{"compound": "MnIn", "space_group": "P4/mmm", "system": "(101) surface", "method": "DFT (r2SCAN)", "surface energy σ [J/m2]": 0.7}